{"compound": "Sn2PtFeTa2", "space_group": "I-42d, tetragonal", "system": "mobile holes (h⁺)", "method": "r2SCAN + SOC", "remark": "The undoped crystal's own electrons and holes change the coefficient by 10 μV/K or more up to 10¹⁹ per cm³ at 900 K, and the second set's often at heavier doping and lower temperature too. Those values hang on the gap, and on giving electrons and holes the same relaxation time. HSE06 gives these bands a gap of 1.33 eV", "thermoelectric power (TEP) at 900 K with doping of 1e+18 per cubic centimetre [uV/K]": 59, "thermoelectric power (TEP) at 900 K with doping of 1e+19 per cubic centimetre [uV/K]": 575, "thermoelectric power (TEP) at 900 K with doping of 1e+20 per cubic centimetre [uV/K]": 414, "thermoelectric power (TEP) at 900 K with doping of 1e+21 per cubic centimetre [uV/K]": 221}
{"compound": "MgC2", "space_group": "P42/mnm, tetragonal", "method": "r²SCAN", "remark": "has imaginary modes", "high-frequency dielectric constant ε_∞": 3.91, "index of refraction (n)": 1.98, "Δn": 0.157, "electronic zero-frequency reflectivity R(0)": 0.108, "electronic polarizability [Å³ per formula unit]": 4.49, "highest polar longitudinal optical phonon frequency [cm⁻¹]": 573}
{"compound": "AlAg2BO4", "space_group": "I-4, tetragonal", "method": "r2SCAN + SOC", "remark": "The undoped crystal's own electrons and holes change the coefficient by 10 μV/K or more up to 10¹⁸ per cm³ at 900 K, and the second set's often at heavier doping and lower temperature too. Those values hang on the gap, and on giving electrons and holes the same relaxation time. r2SCAN usually makes a gap too narrow. HSE06 gives these bands a gap of 2.44 eV; The holes are so heavy that they may hop rather than move in bands, which the calculation assumes", "intrinsic carrier density at 900 K [per cm³]": 1.2e+17}
{"compound": "MoZnMg2O6", "space_group": "R3, rhombohedral", "system": "n-type conduction", "method": "r2SCAN + SOC", "peak relaxation-time-normalized power factor at 300 K [×10¹⁰ W/(m K² s)]": 29, "peak relaxation-time-normalized power factor at 600 K [×10¹⁰ W/(m K² s)]": 30, "peak relaxation-time-normalized power factor at 900 K [×10¹⁰ W/(m K² s)]": 25}
{"compound": "Cu2ZnSnSe4", "space_group": "I-42m", "system": "electrons", "method": "r2SCAN + SOC", "remark": "The undoped crystal's own electrons and holes change the coefficient by 10 μV/K or more up to 10¹⁸ per cm³ at 300 K, up to 10¹⁹ at 600 K and up to 10²⁰ at 900 K, and the second set's often at heavier doping and lower temperature too. Those values hang on the gap, and on giving electrons and holes the same relaxation time. r2SCAN usually makes a gap too narrow. HSE06 gives these bands a gap of 0.57 eV", "thermoelectric power (TEP) at 600 K with doping of 1e+18 per cubic centimetre [uV/K]": -75, "thermoelectric power (TEP) at 600 K with doping of 1e+19 per cubic centimetre [uV/K]": -118, "thermoelectric power (TEP) at 600 K with doping of 1e+20 per cubic centimetre [uV/K]": -115}
{"compound": "LiSbS2", "space_group": "C2/c", "method": "r2SCAN + SOC", "remark": "The undoped crystal's own electrons and holes change the coefficient by 10 μV/K or more up to 10¹⁸ per cm³ at 600 K and up to 10¹⁹ at 900 K, and the second set's often at heavier doping and lower temperature too. Those values hang on the gap, and on giving electrons and holes the same relaxation time. r2SCAN usually makes a gap too narrow. HSE06 gives these bands a gap of 0.92 eV", "intrinsic carrier density at 300 K [per cm³]": 1.6e+14, "intrinsic carrier density at 600 K [per cm³]": 1.4e+17, "intrinsic carrier density at 900 K [per cm³]": 1.7e+18}
{"compound": "C4H6AgN3O3S", "space_group": "P-1", "system": "electrons", "method": "r2SCAN + SOC", "thermoelectric power (TEP) at 300 K with doping of 1e+18 per cubic centimetre [uV/K]": -602, "thermoelectric power (TEP) at 300 K with doping of 1e+19 per cubic centimetre [uV/K]": -404, "thermoelectric power (TEP) at 300 K with doping of 1e+20 per cubic centimetre [uV/K]": -212, "thermoelectric power (TEP) at 300 K with doping of 1e+21 per cubic centimetre [uV/K]": -51}
{"compound": "CeNaSe2", "space_group": "R-3m, rhombohedral", "method": "r2SCAN+rVV10", "u_rms of Na along c at 298 K [Å]": 0.132, "rms thermal displacement of Na atoms normal to the c axis at 298 K [Å]": 0.147, "u_rms of Ce along c at 298 K [Å]": 0.108, "rms thermal displacement of Ce atoms normal to the c axis at 298 K [Å]": 0.083, "u_rms of Se along c at 298 K [Å]": 0.102, "rms thermal displacement of Se atoms normal to the c axis at 298 K [Å]": 0.095}
{"compound": "Bi13O20", "space_group": "I23, cubic", "method": "r²SCAN", "net spin moment [Bohr magnetons per atom]": 0.03}
{"compound": "SnMnAg2Te4", "space_group": "I-42m, tetragonal", "system": "at 300 K", "method": "r2SCAN+rVV10", "phonon frequency below which 50% of the heat is carried for a grain size of 100 nm [cm⁻¹]": 30, "phonon frequency below which 90% of the heat is carried for a grain size of 100 nm [cm⁻¹]": 76}
{"compound": "Rb6OTe2", "space_group": "P-3m1, trigonal", "method": "r2SCAN+rVV10", "largest phonon frequency in the Brillouin zone [cm⁻¹]": 306, "highest zone-center longitudinal optical phonon frequency [cm⁻¹]": 306, "mean vibrational frequency [cm⁻¹]": 91, "Debye temp. (from avg. phonon frequency) [K]": 174, "largest phonon DOS gap [cm⁻¹]": 83, "E_ZPE [meV atom⁻¹]": 16.9}
{"compound": "CrInF6", "space_group": "R-3, rhombohedral", "method": "r2SCAN+U", "vibrational free energy F_vib at T = 50 K [meV atom⁻¹]": 56, "vibrational free energy F_vib at T = 100 K [meV atom⁻¹]": 54, "vibrational free energy F_vib at T = 200 K [meV atom⁻¹]": 43, "vibrational free energy F_vib at T = 298 K [meV atom⁻¹]": 23, "vibrational free energy F_vib at T = 600 K [meV atom⁻¹]": -75, "vibrational free energy F_vib at T = 1000 K [meV atom⁻¹]": -262}
{"compound": "Ce3CuSiS7", "space_group": "P63", "system": "at 300 K", "method": "r²SCAN", "lattice component of thermal conductivity (κ_l) [W/(m·K)]": 2.3, "phonon thermal conductivity of the isotopically pure crystal [W/(m·K)]": 2.4, "lattice thermal conductivity at a grain size of 100 nm [W/(m·K)]": 1.5, "lattice thermal diffusivity α_L [mm²/s]": 1.4, "constant-volume volumetric heat capacity ρc_v [MJ/(m³ K)]": 1.69, "heat-capacity-weighted anharmonic phonon linewidth as a percentage of frequency": 1.8}
{"compound": "BaSrAl4O8", "space_group": "Imm2", "system": "at 300 K", "method": "r²SCAN", "phonon frequency below which 50% of the heat is carried for a grain size of 100 nm [cm⁻¹]": 112, "phonon frequency below which 90% of the heat is carried for a grain size of 100 nm [cm⁻¹]": 426}
{"compound": "Ag2CuPO4", "space_group": "P1", "method": "HSE06 + SOC", "electrical conductivity per relaxation time σ/τ of the undoped material in its most conductive direction at 900 K [×10¹⁸ per Ω m s]": 0.00077, "undoped conductivity-to-relaxation-time ratio in the second most conductive principal direction at 900 K [×10¹⁸ per Ω m s]": 0.00042, "σ_3/τ (undoped, 900 K) [×10¹⁸ per Ω m s]": 0.00028}
{"compound": "ordered BaSe0.5S0.5", "space_group": "R-3m, rhombohedral", "method": "r2SCAN+rVV10", "constant-volume specific heat capacity at 298 K [kJ/(kg K)]": 0.251}